Sb2SnSe5 in P1, No. 1 | SevenNet-l3i5+D3(BJ) (machine-learned potential) | bulk modulus 13 GPa
Ga3SeS2 in Cm, No. 8 | PET-OMAD-S+D3(BJ) (machine-learned potential) | bulk modulus 41 GPa